Calculated properties

Calculations on Pm on Mg's site in Mg3(BO3)F3 [P63/m] (in the growth that favours it most) with r2SCAN with HSE06 band edges (remark: further charges may be stable) yield an E_f(q = +1, E_F = E_VBM) of -2.87 eV. With HSE06, we obtain for the (100) surface plane of spinel MgIn₂O₄ (top layer a half layer of Mg, then In₂O₄, from the bulk band edges) an ionization potential (IP) of 7.0 eV. Calculations on the (10-10) surface of Ba5Ga2Al3Sn [P-6m2] (ending in 2 Ba over 2 Al and, on the other side, ending in Al over Ba2Sn) with r2SCAN yield an average surface formation energy of 0.67 J/m2 and an azimuthally averaged mean surface stress (tensile > 0) of 0.5 N/m. With r2SCAN with HSE06 band edges, we obtain for Ga vacancy in Ga(IO3)3 [P63] (remark: further charges may be stable) a charge-state transition level (+1/0) referenced to the VBM of 2.11 eV, a charge-state transition level (+1/0) under the CBM of 2.80 eV, a charge-state transition level (0/-3) referenced to the VBM of 2.56 eV and a charge-state transition level (0/-3) under the CBM of 2.35 eV. Calculations on a Cr-for-Mg substitution in ordered Mg₀.₅Hg₀.₂₅Cd₀.₂₅Se [I4̄2m] with HSE06 yield a charge-state transition level (+1/0) referenced to the VBM of 0.66 eV and a charge-state transition level (+1/0) under the CBM of 1.32 eV. Calculations on the (111) surface plane of Ti₆ZnBi [Pm3̄] (top layer a half layer of Zn, then 3 Ti) with r2SCAN yield a work function of 3.6 eV. Calculations on interstitial Li in 4H-SiC [P63mc] with HSE06 yield a charge-state transition level (+1/0) under the CBM of 0.05 eV. Calculations on a single manganese impurity atom in BaAu₂ [P6/mmm] with r2SCAN (remark: it replaces Au) yield an E_sol at the solubility limit of 0.53 eV, a ΔV on adding the solute of -2.1 Å³ per solute atom and a μ_solute of 4.3 μ_B.